ωB97X-D3(BJ) gives gaseous Ta(NtBu)(NMe2)3⁺ (doublet, cation of: (tert-butylimido)tris(dimethylamido)tantalum) a lowest Hirshfeld group spin population among the N(CH3)2 ligands of -0.01 and a highest Hirshfeld spin population of any NMe2 group of 0.26.
ωB97X-D3(BJ) gives gaseous Hf(EtCp)(NMe2)2 (name: bis(dimethylamido)(ethylcyclopentadienyl)hafnium) a lowest Hirshfeld group spin population among the N(CH3)2 ligands of 0.02 and a highest Hirshfeld spin population of any NMe2 group of 0.03.
ωB97X-D3(BJ) gives gaseous Hf(NH2)(NMe2)3⁺ (doublet, cation of: amidotris(dimethylamido)hafnium) a lowest Hirshfeld group spin population among the N(CH3)2 ligands of 0.03 and a highest Hirshfeld spin population of any NMe2 group of 0.91.
ωB97X-D3(BJ) predicts that gaseous GaMe(NMe2)2⁺ (doublet, cation of: bis(dimethylamido)(methyl)gallium) has a lowest Hirshfeld group spin population among the N(CH3)2 ligands of 0.02 and a highest Hirshfeld spin population of any NMe2 group of 0.95.